First-principles data

Within DFT-LDA, Sc$_{2}$TiInO$_{6}$ (R3, #146) is found to have a density of states within about 0.2 eV of the Fermi energy of 0.451 states/eV per atom, a spin polarization P close to the Fermi level of 81.73 % and a maximum site-projected spin moment of 0.799 μB. NbV$_{4}$Au$_{5}$ (P4/mmm, #123) was studied in r²SCAN, where its density of states within about 0.2 eV of the Fermi energy equals 1.071 states/eV per atom. NbV$_{4}$Co (F$\bar{4}$3m, #216) was studied in GGA-PBEsol, where its density of states within about 0.2 eV of the Fermi energy equals 1.252 states/eV per atom, its spin polarization P close to the Fermi level equals 4.95 % and its maximum site-projected spin moment equals 1.219 μB. Co2Al3 (I4/mmm) was studied in WC, where its density of states within about 0.2 eV of the Fermi energy equals 0.467 states/eV per atom, its spin polarization P close to the Fermi level equals -2.44 % and its maximum site-projected spin moment equals 0.538 μB. Within MS-PBEl, TiCr$_{5}$Ga$_{2}$ (P$\bar{4}$m2, #115) (+1.5% [100] uniaxial strain) is found to have a density of states within about 0.2 eV of the Fermi energy of 0.661 states/eV per atom. TaMnC (P$\bar{6}$2m, #189) was studied in TM, where its density of states within about 0.2 eV of the Fermi energy equals 0.533 states/eV per atom. Nb$_{5}$Cr$_{4}$ (I4/mmm, #139) (cell parameters taken from V$_{5}$Cr$_{4}$) was studied in SOGGA, where its density of states within about 0.2 eV of the Fermi energy equals 0.577 states/eV per atom. Within DFT-LDA, CoPdNiSi$_{6}$ (P3m1, #156) is found to have a density of states within about 0.2 eV of the Fermi energy of 0.215 states/eV per atom. Within GGA-PBEsol, Zr$_{3}$W$_{2}$ (I4/mmm, #139) is found to have a density of states within about 0.2 eV of the Fermi energy of 1.517 states/eV per atom, a modulus of rigidity (Hill average) of 36.83 GPa, an E$_{Hill}$ of 101.3 GPa, a second-order elastic constant C$_{11}$ of 197.0 GPa, a second-order elastic constant C$_{12}$ of 120.8 GPa and a second-order elastic constant C$_{13}$ of 102.4 GPa. Within GGA-PBEsol, TiMo$_{3}$ (R$\bar{3}$m, #166) (-3% equibiaxial strain in (11$\bar{2}$0)) is found to have a density of states within about 0.2 eV of the Fermi energy of 0.801 states/eV per atom, an average Fermi velocity of 5.264 10⁵ m/s, an E$_{strained}$ − E$_{unstrained}$ of 33.17 meV per atom and an avg. in-plane stress (+ = tension) of -11.35 GPa. Within GGA-PBEsol, Hf4Pt3Ag (Pm) is found to have a density of states within about 0.2 eV of the Fermi energy of 0.552 states/eV per atom. MnIr$_{2}$Ge (Fm$\bar{3}$m, #225) was studied in PBEsol+SOC, where its density of states within about 0.2 eV of the Fermi energy equals 0.639 states/eV per atom, its maximum site-projected spin moment equals 3.576 μB and its largest absolute orbital contribution to an atom's magnetic moment equals 0.061 μB. gold (Au) (Fm$\bar{3}$m, #225) (+1.5% equibiaxial strain in (111)) was studied in GGA-PBEsol, where its density of states within about 0.2 eV of the Fermi energy equals 0.287 states/eV per atom, its average Fermi velocity equals 13.36 10⁵ m/s and its avg. in-plane stress (+ = tension) equals 2.147 GPa. AuSn$_{5}$Sb$_{4}$ (I4/mmm, #139) was studied in r²SCAN, where its density of states within about 0.2 eV of the Fermi energy equals 0.502 states/eV per atom. Within TM, AgInSeTe (R3m, #160) (+2.4% equibiaxial strain in (0001)) is found to have a density of states within about 0.2 eV of the Fermi energy of 0.258 states/eV per atom, an E$_{strained}$ − E$_{unstrained}$ of 7.788 meV per atom and an avg. in-plane stress (+ = tension) of 1.773 GPa. Y2Re2CSi2 (C2/m) (at 3 GPa) was studied in vdW-DF3-opt2, where its density of states within about 0.2 eV of the Fermi energy equals 0.543 states/eV per atom. Ti2Ag (I4/mmm) (-2.25% uniaxial strain along [001], other dimensions held) was studied in DFT-LDA, where its density of states within about 0.2 eV of the Fermi energy equals 0.672 states/eV per atom and its average Fermi velocity equals 3.339 10⁵ m/s. A15 V$_{3}$Sn (Pm$\bar{3}$n, #223) was studied in HSE12s, where its density of states within about 0.2 eV of the Fermi energy equals 0.775 states/eV per atom. Within DFT-LDA, Na$_{5}$CuN$_{2}$ (I4/mmm, #139) (+0.5% [001] uniaxial strain) is found to have a density of states within about 0.2 eV of the Fermi energy of 0.390 states/eV per atom, an E$_{strained}$ − E$_{unstrained}$ of 0.152 meV per atom and a σ (uniaxial, tension positive) of 0.608 GPa. YMnFeGe$_{2}$ (I$\bar{4}$m2, #119) (+1.5% equibiaxial strain in (001)) was studied in GGA-PBEsol, where its density of states within about 0.2 eV of the Fermi energy equals 0.443 states/eV per atom, its spin polarization P close to the Fermi level equals -5.03 %, its maximum site-projected spin moment equals 2.396 μB, its MCA energy (positive for easy-axis anisotropy) equals 0.084 meV per atom, its magnetocrystalline anisotropy constant K (K > 0 for an easy axis) equals 0.839 MJ/m³ and its local orbital moment on the most magnetic species equals 0.024 μB. Within r2SCAN+rVV10, L12 PdCu$_{3}$ (Pm$\bar{3}$m, #221) (uniaxial strain ∥ [110]: +1.5%, transverse dimensions constant) (remark: doubtful: the k-mesh, or the interpolation on it, may be too coarse) is found to have a density of states within about 0.2 eV of the Fermi energy of 0.362 states/eV per atom and an average Fermi velocity of 7.243 10⁵ m/s. Within r²SCAN, RhPd$_{4}$Zn$_{5}$ (P4/mmm, #123) (uniaxial strain ∥ [001]: +3%, transverse dimensions constant) is found to have a density of states within about 0.2 eV of the Fermi energy of 0.316 states/eV per atom, an E$_{strained}$ − E$_{unstrained}$ of 8.419 meV per atom and a σ (uniaxial, tension positive) of 6.157 GPa. In$_{5}$PSb$_{4}$ (Cmmm, #65) was studied in HSE, where its density of states within about 0.2 eV of the Fermi energy equals 0.379 states/eV per atom. PtPdCo$_{3}$ (Imm2, #44) was studied in r²SCAN, where its density of states within about 0.2 eV of the Fermi energy equals 0.778 states/eV per atom, its spin polarization P close to the Fermi level equals -65.52 % and its maximum site-projected spin moment equals 2.042 μB. Sc$_{2}$ZnCoGa$_{4}$ (Amm2, #38) was studied in AM05, where its density of states within about 0.2 eV of the Fermi energy equals 0.403 states/eV per atom. WFe3Ni4 (I4/mmm) (at 4 GPa) was studied in r²SCAN, where its density of states within about 0.2 eV of the Fermi energy equals 0.617 states/eV per atom, its spin polarization P close to the Fermi level equals -16.83 % and its maximum site-projected spin moment equals 2.929 μB. Within MS0, Sc$_{2}$HfPd (P4/mmm, #123) is found to have a density of states within about 0.2 eV of the Fermi energy of 1.078 states/eV per atom and an average Fermi velocity of 2.990 10⁵ m/s. VMoNi$_{8}$ (Pmmm, #47) was studied in r²SCAN, where its density of states within about 0.2 eV of the Fermi energy equals 1.412 states/eV per atom. Within GGA-PBEsol, copper germanium sulfide (Cu$_{2}$GeS$_{3}$) (Imm2, #44) (under 10 GPa) is found to have a density of states within about 0.2 eV of the Fermi energy of 0.064 states/eV per atom. Within MS0, Zr$_{3}$PO (R$\bar{3}$, #148) is found to have a density of states within about 0.2 eV of the Fermi energy of 0.361 states/eV per atom. TiPt$_{2}$CoGe$_{2}$ (P$\bar{6}$m2, #187) was studied in HSE, where its density of states within about 0.2 eV of the Fermi energy equals 0.361 states/eV per atom, its spin polarization P close to the Fermi level equals 7.41 % and its maximum site-projected spin moment equals 1.932 μB. Hf$_{2}$CSe MAX phase (+1.6% equibiaxial strain in (0001)) was studied in DFT-LDA, where its density of states within about 0.2 eV of the Fermi energy equals 0.181 states/eV per atom.